{"compound": "beta-trisilicon tetranitride", "system": "selenium replacing nitrogen (SeN), charge -2, spin 1/2, on the N site with 3 Si at a mean 1.74 Å, about C1 symmetry, nucleus: Se with 3 Si at 2.33 to 2.75 Å, part of the defect, 2.33 Å from the atom with the most spin", "method": "r2SCAN on HSE06 geometries", "remark": "this charge is never the stable one; the isotropic part lacks core polarization; in a test radical the isotropic part was over 25% off the all-electron value", "isotropic ⁷⁷Se hyperfine coupling constant [MHz]": 14.1, "axial part b of the ⁷⁷Se hyperfine interaction (A∥ = a_iso + 2b) [MHz]": 77.3}
{"compound": "elemental silicon", "system": "selenium-chlorine pair (Se_Si–Cl_i), charge 0, spin 1/2, about Cs symmetry, nucleus: Se with 3 Si at 2.41 to 2.47 Å and 1 Cl at 2.69 Å, part of the defect, 2.46 Å from the atom with the most spin", "method": "PBEsol on HSE06 geometries", "remark": "probably depends on the cell's size; sensitive to the k-mesh; the isotropic part lacks core polarization; in a test radical the isotropic part was over 25% off the all-electron value", "isotropic ⁷⁷Se hyperfine coupling constant [MHz]": 284, "axial part b of the ⁷⁷Se hyperfine interaction (A∥ = a_iso + 2b) [MHz]": 21.1}